Q: What does PBEsol give for perovskite SrZrO3 with 1 In for Zr and 1 Ta for Zr in 8 formula units (lowest arrangement found, stress-free, space group P-1, pseudocubic axes a ≤ b ≤ c) (remark: not checked against measurements)?
A: The a-axis lattice constant is 4.070 Å, the b lattice parameter is 4.081 Å, the length of lattice vector c is 4.093 Å, the V$_{f}$.u. is 67.99 Å3, the mean metal–anion–metal bridging angle between octahedra is 155.3 deg and the largest departure of a unit-cell angle from 90° is 0.5 deg.

Task: estimate the r2SCAN result for the Hf$_{\mathrm{Y}}$–O$_{\mathrm{i}}$ complex in cubic Y$_{2}$O$_{3}$ (+1 charge state, on the yttrium site with 6 oxygen neighbors between 2.25 and 2.33 Å) (remark: such values missed their lab check).
Answer: initial-state O 1s BE shift vs. pristine bulk (one atom, 1.1 Å from defect center) 3.03 eV, initial-state O 1s BE shift vs. pristine bulk (one atom, 1.5 Å from defect center) 2.91 eV, initial-state O 1s BE shift vs. pristine bulk (one atom, 2.2 Å from defect center) 0.46 eV, initial-state O 1s core-level binding-energy shift relative to the perfect crystal (single atom 2.3 Å from the defect center, lower value of the 2 inequivalent sites at that distance) 0.43 eV, initial-state O 1s core-level binding energy shift relative to the pristine crystal for an atom 2.3 Å from the defect center (higher value of 2 inequivalent site types at that distance) 0.57 eV and initial-state O 1s BE shift vs. pristine bulk (one atom, 2.9 Å from defect center) 0.49 eV

Task: estimate the finite-field PBEsol result for those unreacted O-H bonds that were held in place (1 per cell) around the step O-H* + (O)2Hf(NEtMe)2* → (O)3Hf(NEtMe)* + HNEtMe (earlier: Hf(NEtMe)4 binds at O-H and loses NEtMe as HNEtMe, then the grafted group loses NEtMe as HNEtMe to another O-H) on amorphous SiO2 with 4.1 OH per nm² (1.5 nm² cell) (remark: not checked against measurements; one small patch, and a learned potential made the glass; the product may have lower forms; each bond is taken as a local mode).
Answer: total infrared stretching intensity after the reaction step, polarised perpendicular to the surface 0.0 km/mol

Q: What does r2SCAN+rVV10 on rescaled r2SCAN geometries give for the V_Ti–P complex in AlTi$_{2}$C (space group P6$_{3}$/mmc, hexagonal) (5 Ti and 7 Al neighbouring P, after migration of one Al from its own sublattice to that of Ti, energy to create the vacancy included, P supplied by P2 gas, Ti removed to a pure Ti reservoir) (remark: not checked against measurements)?
A: The energy of solution ΔE$_{sol}$ (ZPE not included) is 0.09 eV and the solution energy E$_{sol}$ with r²SCAN ZPE is 0.09 eV.

Task: estimate the r2SCAN ΔSCF result for B on Mg's site next to a vacancy of Mg in MgO (space group Fm-3m) (charge -1, atom: O with 1 B at 1.46 Å and 4 Mg at 2.11 to 2.27 Å, 1.5 Å from the defect) (remark: such values missed their lab check).
Answer: O 1s core-level shift relative to the perfect crystal 1.24 eV, initial-state O 1s binding-energy shift with respect to the pristine crystal 1.16 eV and final-state term of the O 1s CLS (referenced to the defect-free bulk) 0.08 eV

Task: estimate the harmonic transition-state theory on RPBE//rev-vdW-DF2 result for the reaction Al(N(CH3)2)2* → Al(N(CH3)2)* + N(CH3)2* on Al/Cu-terminated η2-CuAl(001) (axes b < c < a) (remark: the barrier may be too low, as DFT didn't follow the whole path).
Answer: log10 k$_{f}$(200 °C) in s⁻¹ 2.1, log10 k$_{f}$(300 °C) in s⁻¹ 4.1, log10 k$_{f}$(400 °C) in s⁻¹ 5.5 and lg(k$_{rev}$/s⁻¹) at 300 °C, site-normalised, unit coverages 6.7

Q: What does RPBE ΔSCF on r2SCAN+rVV10 geometries give for a C atom (bonded to H and 2 C; one of 3 alike) of intact adsorbed pyridine on half-monolayer (2×1) phase of O in triply coordinated sites on Mo(110) (surface concentration Γ = 0.89 nm⁻²) (remark: not checked against measurements)?
A: The core-level C 1s binding-energy shift (relative to C bonded to H and 2 C in gaseous pyridine, a mean over 3 such atoms, after adding the adsorbate-free surface's work function) is -1.22 eV.

Task: estimate the HSE06 result for the Ta$_{\mathrm{Sn}}$–Zn$_{\mathrm{Sn}}$ complex in cassiterite (SnO$_{2}$) (charge 0, spin 1/2, about Cs symmetry, nucleus: Sn with 6 O at 2.00 to 2.17 Å, 2.17 Å from the atom with the most spin) (remark: the isotropic part lacks core polarization).
Answer: smallest-magnitude principal value of the ¹¹⁹Sn hyperfine tensor 107 MHz, A(¹¹⁹Sn) principal value (middle in magnitude) 113 MHz and largest-magnitude principal value of the ¹¹⁹Sn hyperfine tensor 129 MHz

Q: What does r2SCAN give for a Ga atom (with a share of the trapped electrons; neighbours O at 1.86, 1.90 and 1.98 Å; nearest metal Ga at 2.48 Å; 3.52 Å from the defect) at interstitial H (charge -1; as a hydroxyl; nearest metals Ga at 2.4 Å, Ga at 2.5 Å, In at 2.6 Å, Ga at 3.0 Å and Ga at 3.1 Å) in amorphous In-Ga oxide (In:Ga = 1:5) (remark: such values missed their lab check; a learned potential made the glass; metals trap two of the electrons, and in HSE06 such forms are almost never as stable as charge +1)?
A: The quadrupole interaction constant C_Q of the ⁷¹Ga nucleus is 25.1 MHz and the electric field gradient asymmetry parameter is 0.76.

Q: What does HSE06-D3(BJ)//r2SCAN+rVV10 give for the reaction H2 → H* + H* (dissociative adsorption) on clean m-HfO$_{2}$($\bar{1}$11) (1.31 nm² surface cell) (remark: r2SCAN+rVV10 missed its lab check on barriers)?
A: The activation energy from the adsorbed state is 0.72 eV, the energy of the activated complex with the isolated reactants taken as zero is 0.51 eV, the reverse activation energy is 0.43 eV and the effective barrier (largest climb from any state to a later one along the reaction path) is 0.72 eV.

Task: estimate the r2SCAN+rVV10 result for wurtzite AlN co-doped with Ca (16.7% of cation sites) and Si (16.7% of cation sites) ((0001) film, ε$_{xx}$ = ε$_{yy}$ = -2%, single SQS cell (Al$_{32}$Ca$_{8}$Si$_{8}$N$_{48}$), lowest unconstrained switching pathway found, 48 f.u. switched).
Answer: cell volume per cation at the saddle point 22.13 Å3, lattice parameter ratio c/a of the transition-state structure 1.688 and computed electronic band gap (at the transition state) 2.73 eV

Task: estimate the r2SCAN result for ZrO$_{2}$ (space group Pca2$_{1}$, orthorhombic) (polar orthorhombic cell, lattice parameters b < c < a, [100] uniaxial tension, remaining stresses fully relaxed).
Answer: Young's modulus E in the linear elastic regime 299 GPa

Q: What does transition-state theory on r2SCAN+rVV10 give for an isolated Sn adatom at the A-type step (square microfacet) of Os(0001) (remark: this method missed its lab check on barriers; only a scale, as the barrier is under 3 kT)?
A: The rate constant k(250 °C) per path for terrace hops is 8.8e+10 s⁻¹ and the rate constant k(400 °C) per path for terrace hops is 1.6e+11 s⁻¹.

Task: estimate the HSE06 on r2SCAN geometries result for an O atom (bonded to 1 Ga and 2 Zn; 3.71 Å from the defect) at interstitial H (charge -1; as a hydroxyl; nearest metals Zn at 2.3 Å, Zn at 2.5 Å, Ga at 2.6 Å, Ga at 2.6 Å and Zn at 2.7 Å) in amorphous In-Ga-Zn oxide (In:Ga:Zn = 1:3:6) (remark: such values missed their lab check; a learned potential made the glass; it may ionize in a larger cell; metals trap two of the electrons, and in HSE06 such forms are almost never as stable as charge +1).
Answer: ¹⁷O NMR quadrupolar coupling parameter C_Q 5.32 MHz

Q: What does r2SCAN ΔSCF on r2SCAN+rVV10 geometries give for an O atom (bonded to H and C, and to Ti of the surface; donating an H bond to Cl) of intact adsorbed EtOH on chlorinated rutile TiO2(110), with 2.6 terminal Cl and 2.6 bridging Cl per nm² (surface concentration Γ = 0.87 nm⁻²) (remark: its lab check passed, but had no case like this)?
A: The O 1s binding energy (referenced to the vacuum level of the adsorbate-free surface, calibrated to one measured line) is 539.15 eV, the E$_{B}$(O 1s) − E$_{B}$(substrate O 1s) is 2.58 eV, the O 1s initial-state shift vs. the substrate line is 0.98 eV and the final-state contribution to the O 1s core-level shift relative to the substrate peak is 1.60 eV.

Q: What does harmonic transition-state theory on rev-vdW-DF2 give for the dissociation of adsorbed Si$_{3}$H$_{8}$ into adsorbed SiH$_{3}$SiH$_{2}$ and SiH$_{3}$ on Si-terminated Mo$_{3}$Si(110) with 5.9 preadsorbed I atoms per nm² (1.35 nm² surface supercell) (remark: this method missed its lab check on clean surfaces' barriers; an adsorbed state may be short-lived; the layer rearranges into a higher form than its reference, and a lower one may exist; no saddle, and the path may rise further)?
A: The lg(k$_{rev}$/s⁻¹) at 300 °C, site-normalised, unit coverages is 2.6.